| compound | case | theory | remark | electron affinity [eV] |
|---|---|---|---|---|
| Ge2SeTe | sheet | rMS-RPBEl | doubtful | 3.31 |
| WMoO6 | atomically thin sheet, +1.6% biaxial strain in its plane | DFT (LDA) | doubtful | 6.81 |
| Sn4Se3Te | sheet, on the lattice of Ge4Se3Te | HSEsol | doubtful: the cells may differ in a second way, such as a distortion that only some of them made, so their differences needn't come from the stated change | 3.28 |
| Ga2Si2P3Br3 | atomically thin sheet | DFT (LDA) | doubtful | 4.08 |
| Ga4TeSeS2 | atomically thin sheet | DFT-PBEsol | doubtful | 4.07 |
| Pb2SSe | sheet, +0.8% biaxial strain in its plane | HSEsol | doubtful | 2.90 |
| InB3N2P2 | sheet | DFT-PBEsol | doubtful | 4.06 |
| PbFI | atomically thin sheet, +2% uniaxial strain in its plane, at right angles to a shortest lattice vector | rMS-RPBEl | - | 3.90 |